{"compound": "benzaldehyde adsorbed on bare θ-TaN(0001), ending in Ta", "system": "associative (non-dissociative) adsorption at 1.12 nm⁻²", "method": "r2SCAN+rVV10", "remark": "the surface is metastable, as it has a lower form", "surface deformation energy [eV]": 0.31, "deformation energy of the adsorbate [eV]": 5.19, "E_int between the deformed adsorbate and surface [eV]": -11.66, "nonlocal dispersion contribution to the adsorption energy [eV]": -0.88}
{"compound": "CoCp2 adsorbed on bare monoclinic HfO2(-111)", "system": "associative (non-dissociative) adsorption at 0.76 nm⁻²", "method": "r2SCAN+rVV10", "surface deformation energy [eV]": 0.16, "deformation energy of the adsorbate [eV]": 0.03, "E_int between the deformed adsorbate and surface [eV]": -1.31, "nonlocal dispersion contribution to the adsorption energy [eV]": -0.53}
{"compound": "SiH3(NMe2) adsorbed on Si0.5Ge0.5(100), with OH on each dimer's Si and H on its Ge, on alternate sides of the row", "system": "associative (non-dissociative) adsorption at 0.82 nm⁻²", "method": "r2SCAN+rVV10", "remark": "one random arrangement of the alloy", "surface deformation energy [eV]": 0.13, "deformation energy of the adsorbate [eV]": 0.10, "E_int between the deformed adsorbate and surface [eV]": -0.92, "nonlocal dispersion contribution to the adsorption energy [eV]": -0.29}
{"compound": "H2O on an otherwise clean Rh(111) surface", "system": "associative (non-dissociative) adsorption at 1.01 nm⁻²", "method": "r2SCAN+rVV10", "surface deformation energy [eV]": 0.03, "deformation energy of the adsorbate [eV]": 0.01, "E_int between the deformed adsorbate and surface [eV]": -0.68, "nonlocal dispersion contribution to the adsorption energy [eV]": -0.15, "change in vibrational zero-point energy (ZPE) due to adsorption [eV]": 0.07, "highest adsorbate harmonic frequency [cm⁻¹]": 3760}
{"compound": "BCl3 on amorphous Al2O3 bearing 7.2 nm⁻² F", "system": "associative (non-dissociative) adsorption at 0.90 nm⁻²", "method": "r2SCAN+rVV10", "remark": "partly dissociated, with a bond stretched by over 18%; one small patch, and a learned potential made the glass; the surface is metastable, as it has a lower form; at best metastable, as a reacted form is lower in r2SCAN+rVV10; a bond of the surface opens", "surface deformation energy [eV]": 2.04, "deformation energy of the adsorbate [eV]": 1.98, "E_int between the deformed adsorbate and surface [eV]": -5.55, "nonlocal dispersion contribution to the adsorption energy [eV]": -0.21, "change in vibrational zero-point energy (ZPE) due to adsorption [eV]": 0.03, "highest adsorbate harmonic frequency [cm⁻¹]": 1107}
{"compound": "SiH4 adsorbed on α-quartz SiO2(0001) with 9.7 geminal silanols per nm²", "system": "coverage 0.70 per nm², intact", "method": "r2SCAN+rVV10", "surface deformation energy [eV]": 0.00, "deformation energy of the adsorbate [eV]": 0.00, "E_int between the deformed adsorbate and surface [eV]": -0.21, "nonlocal dispersion contribution to the adsorption energy [eV]": -0.12, "change in vibrational zero-point energy (ZPE) due to adsorption [eV]": 0.03, "highest adsorbate harmonic frequency [cm⁻¹]": 2247}
{"compound": "W(CO)6 on β-Si3N4(0001) (6.0 F/nm², 6.0 NH/nm²)", "system": "associative (non-dissociative) adsorption at 0.67 nm⁻²", "method": "r2SCAN+rVV10", "surface deformation energy [eV]": 0.00, "deformation energy of the adsorbate [eV]": 0.00, "E_int between the deformed adsorbate and surface [eV]": -0.55, "nonlocal dispersion contribution to the adsorption energy [eV]": -0.34}
{"compound": "TiCl4 adsorbed on bare β-Ga2O3(010)", "system": "coverage 0.73 per nm², intact", "method": "r2SCAN+rVV10", "remark": "partly dissociated, with a bond stretched by over 18%; the surface is metastable, as it has a lower form; a bond of the surface opens", "surface deformation energy [eV]": 2.20, "deformation energy of the adsorbate [eV]": 3.73, "E_int between the deformed adsorbate and surface [eV]": -9.33, "nonlocal dispersion contribution to the adsorption energy [eV]": -0.53, "change in vibrational zero-point energy (ZPE) due to adsorption [eV]": 0.04, "highest adsorbate harmonic frequency [cm⁻¹]": 464}
{"compound": "Ta(NMe2)5 adsorbed on bare Co(0001)", "system": "coverage 0.68 per nm², intact", "method": "r2SCAN+rVV10", "surface deformation energy [eV]": 0.02, "deformation energy of the adsorbate [eV]": 0.08, "E_int between the deformed adsorbate and surface [eV]": -1.40, "nonlocal dispersion contribution to the adsorption energy [eV]": -0.90}
{"compound": "DMAC on H-capped Si(111) (one H per top Si)", "system": "associative (non-dissociative) adsorption at 0.87 nm⁻²", "method": "r2SCAN+rVV10", "surface deformation energy [eV]": 0.03, "deformation energy of the adsorbate [eV]": 0.06, "E_int between the deformed adsorbate and surface [eV]": -0.53, "nonlocal dispersion contribution to the adsorption energy [eV]": -0.25}
{"compound": "TiCl4 on hydroxylated hexagonal La2O3(0001) at 10.0 OH nm⁻²", "system": "associative (non-dissociative) adsorption at 0.83 nm⁻²", "method": "r2SCAN+rVV10", "remark": "one of several forms of this termination; the surface is metastable, as it has a lower form; a bond of the surface opens", "surface deformation energy [eV]": 2.75, "deformation energy of the adsorbate [eV]": 2.86, "E_int between the deformed adsorbate and surface [eV]": -9.18, "nonlocal dispersion contribution to the adsorption energy [eV]": -0.50, "change in vibrational zero-point energy (ZPE) due to adsorption [eV]": 0.03, "highest adsorbate harmonic frequency [cm⁻¹]": 880}
{"compound": "SiMe3(NHSiMe3) adsorbed on bare amorphous InGaZnO4", "system": "associative (non-dissociative) adsorption at 0.86 nm⁻²", "method": "r2SCAN+rVV10", "remark": "one small patch, and a learned potential made the glass; a bond of the surface opens", "surface deformation energy [eV]": 1.00, "deformation energy of the adsorbate [eV]": 0.51, "E_int between the deformed adsorbate and surface [eV]": -3.75, "nonlocal dispersion contribution to the adsorption energy [eV]": -0.79}
{"compound": "nitrogen adatom on the clean GaN (10-10) surface", "system": "surface coverage 1.01 /nm²", "method": "r2SCAN+rVV10", "remark": "at best metastable, as a reacted form is lower in r2SCAN+rVV10; a bond of the surface opens", "surface deformation energy [eV]": 5.09, "E_int between the deformed adsorbate and surface [eV]": -7.45, "nonlocal dispersion contribution to the adsorption energy [eV]": -0.08, "change in vibrational zero-point energy (ZPE) due to adsorption [eV]": 0.11, "highest adsorbate harmonic frequency [cm⁻¹]": 1232}
{"compound": "BH3 on an otherwise clean Ir(111) surface", "system": "associative (non-dissociative) adsorption at 0.98 nm⁻²", "method": "r2SCAN+rVV10", "remark": "at best metastable, as a reacted form is lower in r2SCAN+rVV10", "surface deformation energy [eV]": 0.25, "deformation energy of the adsorbate [eV]": 1.37, "E_int between the deformed adsorbate and surface [eV]": -4.57, "nonlocal dispersion contribution to the adsorption energy [eV]": -0.23, "change in vibrational zero-point energy (ZPE) due to adsorption [eV]": -0.01, "highest adsorbate harmonic frequency [cm⁻¹]": 1837}
{"compound": "tBuCOOH adsorbed on TiN(111), with a full layer of NH in the places of the next N", "system": "coverage 1.08 per nm², intact", "method": "r2SCAN+rVV10", "remark": "an idealized termination", "surface deformation energy [eV]": 0.15, "deformation energy of the adsorbate [eV]": 0.07, "E_int between the deformed adsorbate and surface [eV]": -0.89, "nonlocal dispersion contribution to the adsorption energy [eV]": -0.34}
{"compound": "3-hexyne adsorbed on Ru(0001), with a quarter layer of O in hcp hollows (2×2)", "system": "associative (non-dissociative) adsorption at 0.99 nm⁻²", "method": "r2SCAN+rVV10", "surface deformation energy [eV]": 0.26, "deformation energy of the adsorbate [eV]": 3.08, "E_int between the deformed adsorbate and surface [eV]": -6.62, "nonlocal dispersion contribution to the adsorption energy [eV]": -0.80}